- the reaction CF3CHO* → CF3CO* + H* on Ir(211): r2SCAN+rVV10//rev-vdW-DF2 (remark: not checked against measurements) reaction energy with each species adsorbed separately -0.65 eV
- rutile-structured TiO₂ with Ti-site Hf substitution (1 in 8 f.u.), P1 structure, (101) film constrained to the MoO₂ lattice, directions refer to the ideal rutile unit cell: r2SCAN+rVV10 (remark: not checked against measurements; for one orientation of the dopants; the cell is polar, so this may be a frozen ferroelectric's response; undoped rutile TiO2 comes out much too soft; includes local shifts around the defects) ionic polarization calculated from formal charges 6.2 μC/cm²
- amorphous InGaZnO4, O atom (bonded to 2 In, 1 Ga and 1 Zn; 3.20 Å from the defect) at an O vacancy (charge 0; the missing O was bonded to 2 In and 1 Zn; nearest metals In at 1.7 Å, In at 2.0 Å, Zn at 2.6 Å, Ga at 3.4 Å and Ga at 3.7 Å): HSE06 on r2SCAN geometries (remark: such values missed their lab check; a learned potential made the glass) ¹⁷O NMR quadrupolar coupling parameter C_Q -1.84 MHz
- the reaction CH3NC(CH3)NCH2* + O* → CH3NC(CH3)NCH* + OH* on Ru(10-11): harmonic transition-state theory on r2SCAN+rVV10//rev-vdW-DF2 (remark: the same calculation in rev-vdW-DF2 missed its lab check on barriers) 200 °C forward rate constant per site at unit coverages, log10(k/s⁻¹) -0.4, 300 °C forward rate constant per site at unit coverages, log10(k/s⁻¹) 2.1, 400 °C forward rate constant per site at unit coverages, log10(k/s⁻¹) 3.8, lg(k_rev/s⁻¹) at 300 °C, site-normalised, unit coverages 2.1
- the reaction CH3* → CH2* + H* on Si-terminated hexagonal MoSi2(10-11): r2SCAN+rVV10//rev-vdW-DF2 (remark: not checked against measurements) reaction energy with each species adsorbed separately -0.11 eV
- MeCHO adsorbed on dried amorphous SiO2, with strained, exposed Si and 1.4 free OH per nm², coverage 0.69 per nm², intact: HSE06-D3//r2SCAN+rVV10 (remark: the same calculation in r2SCAN+rVV10 missed its lab check; one small patch, and a learned potential made the glass; the surface is metastable, as it has a lower form; at best metastable, as a reacted form is lower in r2SCAN+rVV10) adsorption energy (negative if bound) -1.18 eV
- aqueous equilibrium [Co(H2O)6]²⁺ + P2O7⁴⁻ ⇌ [Co(P2O7)(H2O)4]²⁻ + 2 H2O, ligand, in any protonation state: pyrophosphate: PBE0-D3(BJ)/SMD//B3LYP-D4 with 12 explicit outer waters (remark: the same calculation in ωB97M-V/SMD missed its lab check; the method's mean absolute error on like measurements is 2.2 log units) decadic logarithm of the complexation constant at 25 °C 14.9
- N on O's site in amorphous In-Ga-Zn oxide (In:Ga:Zn = 5:1:6), at an O site originally bonded to In at 2.14 Å, In at 2.20 Å, In at 2.21 Å: r2SCAN meta-GGA (remark: a learned potential made the glass; not checked against measurements, and a related check on crystals missed; a single hole may be bound too weakly; one site in one model) effective electron correlation energy (U) -0.33 eV
- Ni4 Sc3 Si4 (Immm), r2SCAN-optimized geometry with lattice parameters a < b < c: LAK + Boltzmann transport with a constant relaxation time (remark: the same calculation in r2SCAN missed its lab check on Hall coefficients for a constant mean free path; a component's sign depends on the scattering that is assumed) normal Hall coefficient at 295 K (low field along a, negative for n-type conduction) 7.72 ×10⁻¹⁰ m³/C, ordinary RH (B ∥ b, B → 0, 295 K) 4.36 ×10⁻¹⁰ m³/C, ordinary weak-field Hall coefficient at 295 K with the field along the c axis (negative for electron-like carriers) 1.69 ×10⁻¹⁰ m³/C, direction-averaged ordinary low-field Hall coefficient RH at 295 K (negative for electrons) 4.59 ×10⁻¹⁰ m³/C
- lone Al adatom on H/Si(111) with every first-layer Si atom bearing one H, not reacted with the substrate: DFT (PBEsol) (remark: the same calculation in r2SCAN+rVV10 missed its lab check) energy released on adsorbing a free atom from vacuum (positive if exothermic) 1.37 eV
- the gas-phase dissociative ionization e⁻ + SiN → Si + N⁺ + 2 e⁻, parent molecule: silicon mononitride: CCSD(T)//ωB97X-D3(BJ) (remark: not checked against measurements) thermodynamic threshold energy at 0 K 18.82 eV
- bare W(110) slab, reaction HfCl4 → HfCl3* + Cl* at a full inhibitor layer of trimethoxy(phenyl)silane (bound by SiPh(OMe)3 → SiC9H13O3* + ½ H2; 1.3 per nm²), less one molecule per cell,, 1.48 nm² supercell: optB88-vdW//r2SCAN+rVV10 (remark: not checked against measurements) TS energy relative to separated reactants -2.70 eV, activation energy from the adsorbed state 0.07 eV, ΔETS, inhibited minus uninhibited surface, each at its best site -0.26 eV, reaction energy to the adsorbed products, relative to the separated reactants -2.76 eV
- polar o-HfO₂ with 6.25% of the cations replaced by Ni and 3.12% of the O sites left vacant as compensation, unstressed, a single quasi-random Hf₃₀Ni₂O₆₂ supercell, uniform P reversal in which polar and spacer layers trade places: r2SCAN+rVV10 (remark: another path to the same state is lower) volume per cation site at the transition state 35.30 Å³, theoretical energy band gap (at the transition state) 1.89 eV
- a parallel bilayer of MoSe2 in AbA AbA stacking, at -4% biaxial strain, sites lettered from the bottom, anions in capitals: r2SCAN+rVV10 (remark: not checked against measurements) ΔE_tot w.r.t. AbA BcB stacking 61.41 meV per unit cell, interlayer distance between facing atomic planes 3.877 Å
- bare Ru(0001) versus methylated amorphous SiO₂ (a model of SiOCH), with 2.8 Si-CH₃ and 1.4 OH per nm², initial uptake of bis(ethylcyclopentadienyl)ruthenium after the inhibitor 1,2,4-triazole (100 Pa; a full layer wherever it stays), precursor supplied at 10 Pa: transition-state theory on rev-vdW-DF2//r2SCAN+rVV10 (no better than guessing on published processes) (remark: this method missed its lab check on sticking probabilities; first steps on ideal surfaces, not a film's selectivity; one patch of a glass that a learned potential made; the limits are for a further step that takes 1 s or no time; the slab may have a lower form; this approach missed its lab check on selectivity; uptake on Ru(0001) is rough; uptake on SiOCH may be too high) lower limit of log_10[R_uptake(Ru(0001))/R_uptake(SiOCH)] at 150 °C 11.8, maximum log10 ratio of uptake rates, Ru(0001) over SiOCH, at 150 °C (upper bound) 14.8
- an O vacancy holding one H in amorphous Ga-Zn oxide (Ga:Zn = 1:1), charge +1, with H bonded to Ga at 1.54 Å, and 2.76 Å from the nearest O: r2SCAN meta-GGA (remark: a learned potential made the glass; this method's wavenumbers just missed their lab check) maximum harmonic vibrational wavenumber of H 1981 1/cm, net atomic charge of H from Bader analysis -0.36 e